1. Cu2Sn2AsBiSb2 in C2: DFT-LDA (remark: doubtful: it relaxed to a cell whose proportions differ from the given one's by over 8%) formation enthalpy 0.12 eV/atom
2. CGeSi6 in Amm2: PET-OMat-S (machine-learned potential) formation enthalpy 0.22 eV/atom
3. Ag2SiTe3 in Cmc21: PET-OMat-S (machine-learned potential) formation enthalpy -0.08 eV/atom
4. Cd2SnPbAs4 in I-42m: DFT-LDA formation enthalpy -0.02 eV/atom